Calculated properties

With HSE06, we obtain for the Cd-Cd pair (Cd_Ga–Cd_Ga) in GaN (remark: shallow levels aren't counted) a highest stable charge state of 1 e and a lower limit of the stable charge-state range of -2 e.